Calculated properties

Rh5Ir3 (space group P4/mmm) | MACE-MPA-0 (machine-learned potential) | C44 214.6 GPa | Hill-averaged Poisson ratio 0.279 | v_L (polycrystal) 6.072 km s⁻¹ | S-wave velocity of the polycrystalline material 3.363 km s⁻¹ | Θ_D (elastic) 460.3 K
CoSc2Mg2 (space group I4/mmm), (001) facet, 10.0 Å film | r2SCAN | vacuum work function 3.28 eV
IrV2WO8 (space group Imm2), neutral vanadium vacancy defect (site 1 of 2), 36-atom cell, from the pure elements | PBEsol (remark: doubtful) | E_form 4.86 eV
YGeS (space group I4/mmm), silicon atom occupying a germanium lattice site, 1 in 10 | PBEsol | ΔE_sub 0.18 eV
Sc2MoGa5 (space group I4mm), (100) surface, 15.3 Å film | SG4 | average DOS within approximately ±0.2 eV of the Fermi level 0.531 states/eV per atom
MnAu4Ag (space group P4/mmm) | HSE06 (remark: not the ground state) | average DOS within approximately ±0.2 eV of the Fermi level 0.273 states/eV per atom | spin polarization P close to the Fermi level -9.64 % | largest single-site spin moment (m_max) 4.505 Bohr magnetons
Zn2Sr, (10-11) slab, about 14 Å thick, with Ba for the outermost Sr | HSE06 | computed VBM–CBM gap 0.00 eV
Al4Co2TaTi (space group P4mm), hafnium atom occupying a tantalum lattice site, 1 in 4 | HSE06 | average DOS within approximately ±0.4 eV of the Fermi level 0.427 states/eV per atom
Ta4AlB10 (space group P6/mmm) | HSE06 | average DOS within approximately ±0.4 eV of the Fermi level 0.211 states/eV per atom | modulus of rigidity (Hill average) 170.6 GPa | Young's modulus (Voigt–Reuss–Hill average) 425.2 GPa | C11 620.7 GPa | C12 103.9 GPa | C13 165.0 GPa
GaCoGe, (110) slab, about 10 Å thick (on the ordered crystal's own axes) | HSEsol | computed VBM–CBM gap 0.00 eV
Ti6C3O2 (space group C2/m), (110) surface, 4.3 Å film | r2SCAN | mean NN distance 2.012 angstrom | slab thickness between the outermost nuclei 3.281 angstrom | minimum atomic pair distance r_min 1.968 angstrom
CuCo7Nb3Ti (space group R3m), silver atom occupying a copper lattice site, 1 in 4 | r2SCAN | average DOS within approximately ±0.4 eV of the Fermi level 1.275 states/eV per atom
BiTaO4 (space group P-1), Mo substituting for Bi (site 2 of 2), 1 in 4 | PBEsol | ΔE_sub 1.11 eV
Ti2Ru5Al3 (space group P2/m), (110) surface, 8.3 Å film | HISS | vacuum work function 3.62 eV
fcc Cu, antimony at a substitutional site, 1 in 27 | PBEsol (remark: doubtful) | ΔE_sub 0.66 eV
Ga8TeSe6S (space group P3m1), neutral Se vacancy (site 3 of 6), 48-atom cell | r²SCAN+D3(BJ) | mean outward displacement of first-shell atoms from the defect site -0.265 angstrom | largest displacement of a host atom 0.427 angstrom
Co6Ta3AsP5 (space group P31c), far pair | optB88-vdW | average DOS within approximately ±0.4 eV of the Fermi level 0.601 states/eV per atom
MoCa2N3 (space group P-1), carbon atom occupying a nitrogen lattice site (site 2 of 3), 1 in 18 | r²SCAN+rVV10 | net μ_spin per cell 1 Bohr magnetons | largest single-site spin moment (m_max) 0.178 Bohr magnetons
ordered Ba2InTe1.5Se2.5 (space group P1) | HSE06 | average DOS within approximately ±0.4 eV of the Fermi level 0.051 states/eV per atom
CoAl5 (space group P-3m1), (10-10) surface, 7.3 Å film | PBEsol | average DOS within approximately ±0.2 eV of the Fermi level 0.643 states/eV per atom | largest single-site spin moment (m_max) 0.552 Bohr magnetons
Cs2AuBr7 (space group I4/mmm) | PBEsol | C33 34.84 GPa | C44 2.35 GPa | Hill-averaged Poisson ratio 0.323
Ta2HfGe2 (space group P4/mbm) | optB88-vdW | computed VBM–CBM gap 0.00 eV
TaNbC2 (space group R3m) | r2SCAN | volume per atom 11.4 Å^3/atom
InIr2Zr (space group I4/mmm) | BLYP | average DOS within approximately ±0.4 eV of the Fermi level 0.268 states/eV per atom